Computed values

With r²SCAN+rVV10, we obtain for a lone In adatom at a step of Ag(100) whose edge runs along a close-packed row a distance to the nearest Ag atom at the step's foot of 2.85 Å, an atoms-in-molecules (Bader) charge at the step foot of 0.35 e and a magnitude of the Hirshfeld spin moment at the step's foot of 0.00 Bohr magnetons.